PBE run on zinc monoselenide (ZnSe) (P63/mmc, hexagonal) finished: energy relative to the wurtzite structure = 315.1 meV/atom
PET-OMat-S (machine-learned potential) run on rock-salt zinc monoxide finished: energy relative to the wurtzite structure = 151.9 meV/atom
PBEsol run on B1 beryllium monoxide finished: energy relative to the wurtzite structure = 431.4 meV/atom